First-principles data

Within optB88-vdW//rev-vdW-DF2, the reaction Ni(dmap)2(g) + Si2H6(g) → NiSi2(s) + 2 CH3N(CH3)CH2C(CH3)O(g) + 4 H2(g) (dmap: 1-dimethylamino-2-propoxide) (remark: this method missed its lab check, putting depositions too far uphill) is found to have a reaction energy from total electronic energies of -0.12 eV, a ΔG_rxn (200 °C, each gas at 1 bar) of -3.35 eV, a ΔG_rxn (300 °C, each gas at 1 bar) of -3.93 eV and a ΔG_rxn (400 °C, each gas at 1 bar) of -4.52 eV.